DD-RSH-CAM gives interstitial Mo in rhombohedral BaTiO3 (space group R3m) (remark: the guest may have taken a host atom's site) a distance from the Mo atom to its nearest neighbour, O (charge +6) of 1.78 Å, a distance from the Mo atom to its nearest neighbour, O (charge +5) of 1.78 Å, a distance from the Mo atom to its nearest neighbour, O (charge +4) of 1.81 Å and a distance from the Mo atom to its nearest neighbour, O (charge +3) of 1.89 Å. ωB97M-V//r2SCAN+rVV10 gives pyridine adsorbed on GaAs(100)-(2×2), ending in As-S pairs (molecularly adsorbed at 0.78 per nm²) (remark: not checked against measurements) an adsorption energy (negative if bound) of -0.89 eV. r2SCAN with semicore states predicts that an O atom (bonded to 3 In and 1 Ga at 1.87 to 2.32 Å) in amorphous In-Ga-Zn oxide (In:Ga:Zn = 3:2:1) (defect-free, quenched sample 7) (remark: such values missed their lab check; a learned potential made the glass) has a quadrupole coupling C_Q of ¹⁷O of 4.35 MHz. r2SCAN+rVV10//rev-vdW-DF2 predicts that the step N₂O* → N₂* + O* on COD-precovered Ru(0001) (1.3 COD/nm²) (1.59 nm² cell, cod: 1,5-cyclooctadiene) (remark: the same calculation in rev-vdW-DF2 missed its lab check on clean surfaces' barriers) has an activation barrier from the adsorbed reactant of 0.16 eV, a reverse activation barrier from the separately adsorbed products of 2.94 eV and an energy of the transition state relative to the gas-phase reactant of -1.48 eV. HSE06 ΔSCF on r2SCAN geometries gives C_N–V_N in sinoite (Si₂N₂O) (charge +2, atom: Si with 1 O at 1.60 Å, 1 N at 1.68 Å and 1 C at 1.70 Å, 1.7 Å from the defect) (remark: such values missed their lab check; the frozen core may make Si's shifts 10 to 20% too large) a core-level Si 2p binding-energy shift (relative to the perfect crystal) of 0.66 eV. r2SCAN on r2SCAN+rVV10 geometries predicts that a C atom (in C2H5S; bonded to 2 H, C and S) of reacted EtSH (split into C2H5S (on Al) and H (on O)) on clean α-Al₂O₃(11̄02) (coverage 0.82 × 10¹⁴ cm⁻²) (remark: other products may be lower) has a Bader charge of C (ground state) of -0.03 e, a Bader charge of C (with the core hole, counting its charge) of -1.08 e and an adsorbate's gain of Bader electrons with the core hole (which overstates the charge transfer) of 0.15. r2SCAN+rVV10 gives the reaction Si-O + H2 → Si-H + H-O of one molecule with one Si-O bond in borosilicate glass with four B to 15 Si (modelled as Si30B8O72) (at one 1.62 Å bond picked as typical, with the attacked Si bonded to 4 O, and the leaving O to 2 Si at an angle of 136° to the bond) (remark: not checked against measurements; the glass is a bond-switching model) an energy of the molecule beside the bond before it reacts (relative to the free gas and the empty glass) of 0.07 eV. r2SCAN+rVV10 gives the etch step (*Ge)(*GeH)2GeF + HF(g) → (*GeH)2GeF2 + *GeH (HF breaking the Ge-Ge back bond) on Ge(110) surface with each topmost Ge atom bonded to one H atom (simulation cell of 1.36 nm²) (remark: this method missed its lab check on barriers) an activation barrier (from the adsorbed state) of 1.77 eV, a transition-state energy (relative to the separated reactants) of 1.33 eV and a reverse barrier of 1.39 eV. r2SCAN on r2SCAN+rVV10 geometries predicts that the adsorbed product of the step O-Ga(NMe2)2* + H2O → O-Ga(NMe2)(OH)* + HNMe2 (earlier: Ga(NMe2)3 monomer binds at O-H and loses NMe2 as HNMe2) on amorphous InGaZnO4 with 6.9 OH per nm² (coverage 0.86 per nm²) (remark: one small patch, and a learned potential made the glass; the surface is metastable, as it has a lower form; the product may have lower forms) has a shift of the vacuum level by the adsorbate (relative to the adsorbate-free surface) of -0.43 eV. PBEsol on HSE06 geometries gives B on Si's site next to interstitial Na in alpha-quartz SiO2 (space group P3221) (charge -1, spin 1/2, about C1 symmetry, nucleus: O with 2 Si at 1.61 to 1.71 Å, 1.71 Å from the atom with the most spin) (remark: this charge is never the stable one) an isotropic ¹⁷O hyperfine coupling a of -112 MHz, an axial ¹⁷O hyperfine coupling b (A∥ = a + 2b) of -20.5 MHz, a quadrupole coupling eQVzz/h of ¹⁷O of -3.48 MHz and a net spin on the atom (in its Voronoi cell) of 0.140 electrons. HSE06 on r2SCAN+rVV10 geometries predicts that Re-doped 2H-MoSe₂ (P63/mmc) with 4.17% of Mo sites substituted (6.7×10²⁰ cm⁻³) (layered crystal in bulk form, neutral dopant superlattice, r2SCAN+rVV10 cell parameters of the undoped host, SOC excluded) (remark: not checked against measurements) has a dopant scattering potential for electrons (rms matrix element times cell volume, between states 0.63 Å⁻¹ apart and 0.01 eV from the band edge) of 22 eV Å³. rev-vdW-DF2 gives SiBrI₂* on ScSi(010) (Sc/Si termination, cell with c < a < b) (remark: this method missed its lab check; some starts fell apart, so it may be short-lived) a formation energy (against HBr(g), SiH4(g), HI(g) and H2(g)) of -5.04 eV. r2SCAN molecular dynamics predicts that the recoil ejection of H from the surface of Si0.5Ge0.5(100)-(2×1), with one H on each dimer atom, then modified (added HCl: 3.3 per nm²) (kick along the outward normal to the H atom, which has 1 H-Ge bond to the surface and lies 2.10 Å below the highest atom, 1.22 nm² cell at 0 K) (remark: not checked against measurements) has a threshold recoil energy of 3.25 eV and a ratio of the threshold recoil energy to the frozen-atom removal energy of 1.02. HSE06 gives a Cu_Mg center in rock-salt MgO (charge 0, spin 1/2, about D4h symmetry, nucleus: Mg with 6 O at 2.06 to 2.11 Å, 4.22 Å from the atom with the most spin, mean of 4 alike) (remark: the isotropic part lacks core polarization) a principal ²⁵Mg hyperfine value (smallest in size) of -0.30 MHz, a principal ²⁵Mg hyperfine value (middle in size) of -0.30 MHz and a principal ²⁵Mg hyperfine value (largest in size) of -0.67 MHz. r2SCAN+rVV10 predicts that monoclinic P21/c Hf₀.₅Zr₀.₅O₂ with 6.25% cation-site Er doping and 1.56% of O sites vacant for charge compensation (film constrained in plane to the (001) net of the polar phase, biaxially strained by 0%, own lowest-energy orientation, alloy modeled by one Hf₁₅Zr₁₅Er₂O₆₃ SQS) (remark: not checked against measurements) has an energy relative to the polar Pca21 film of -21.7 meV per formula unit. RPBE//rev-vdW-DF2 gives Al(CH3)2Cl adsorbed on Al-terminated θ-CuAl2(001) precovered with 1.1 iPr-amd per nm² (1.83 nm² cell, iPr-amd: N,N'-diisopropylacetamidinate) (remark: the same calculation in rev-vdW-DF2 missed its lab check on clean surfaces; the clean surface's cell may differ in width) a change in adsorption energy from the clean surface (positive if weaker) of 0.44 eV.